First-principles data

Calculations on 1T-PtS₂ with HSE06 with spin-orbit coupling yield a signed inversion gap at the HSE06 level (positive if normal, negative if inverted) of 2.03 eV, an energy gap Eg from HSE06 with spin-orbit interaction of 0.86 eV and a topological energy gap from the HSE06 hybrid functional of 0.00 eV. With HSE06 with spin-orbit coupling, we obtain for NaAuSe₂ (P2₁/c) a signed inversion gap at the HSE06 level (positive if normal, negative if inverted) of 2.14 eV, an energy gap Eg from HSE06 with spin-orbit interaction of 1.56 eV and a topological energy gap from the HSE06 hybrid functional of 0.00 eV. Calculations on Sb₂Te₂S (R3̄m) with HSE06 with spin-orbit coupling yield a signed inversion gap at the HSE06 level (positive if normal, negative if inverted) of -0.27 eV, an energy gap Eg from HSE06 with spin-orbit interaction of 0.26 eV and a topological energy gap from the HSE06 hybrid functional of 0.26 eV. Calculations on SnSe₃ (P2₁/m) with HSE06 with spin-orbit coupling yield a signed inversion gap at the HSE06 level (positive if normal, negative if inverted) of 0.33 eV, an energy gap Eg from HSE06 with spin-orbit interaction of 0.00 eV and a topological energy gap from the HSE06 hybrid functional of 0.00 eV. Calculations on Bi2Sb2Se3 (R-3m) with HSE06 with spin-orbit coupling yield a signed inversion gap at the HSE06 level (positive if normal, negative if inverted) of -1.32 eV, an energy gap Eg from HSE06 with spin-orbit interaction of 0.11 eV and a topological energy gap from the HSE06 hybrid functional of 0.00 eV. With HSE06 with spin-orbit coupling, we obtain for Pb₃S₂Cl₂ (C2/m) a signed inversion gap at the HSE06 level (positive if normal, negative if inverted) of 1.99 eV, an energy gap Eg from HSE06 with spin-orbit interaction of 1.92 eV and a topological energy gap from the HSE06 hybrid functional of 0.00 eV. Calculations on HgSnAs₂ (I4̄2d) with HSE06 with spin-orbit coupling yield a signed inversion gap at the HSE06 level (positive if normal, negative if inverted) of -0.77 eV. With HSE06 with spin-orbit coupling, we obtain for rhombohedral Bi₂Te₃ a signed inversion gap at the HSE06 level (positive if normal, negative if inverted) of -0.56 eV, an energy gap Eg from HSE06 with spin-orbit interaction of 0.15 eV and a topological energy gap from the HSE06 hybrid functional of 0.15 eV. Calculations on TlGeS (R3̄m) with HSE06 with spin-orbit coupling yield a signed inversion gap at the HSE06 level (positive if normal, negative if inverted) of -0.14 eV. With HSE06 with spin-orbit coupling, we obtain for BiGeTe₃ (P3̄1m) a signed inversion gap at the HSE06 level (positive if normal, negative if inverted) of 0.14 eV, an energy gap Eg from HSE06 with spin-orbit interaction of 0.14 eV and a topological energy gap from the HSE06 hybrid functional of 0.00 eV. With HSE06 with spin-orbit coupling, we obtain for KAuSe₂ (P4/mbm) a signed inversion gap at the HSE06 level (positive if normal, negative if inverted) of 2.99 eV, an energy gap Eg from HSE06 with spin-orbit interaction of 1.66 eV and a topological energy gap from the HSE06 hybrid functional of 0.00 eV. With HSE06 with spin-orbit coupling, we obtain for SbSiTe3 (R-3) a signed inversion gap at the HSE06 level (positive if normal, negative if inverted) of 0.43 eV, an energy gap Eg from HSE06 with spin-orbit interaction of 0.43 eV and a topological energy gap from the HSE06 hybrid functional of 0.00 eV.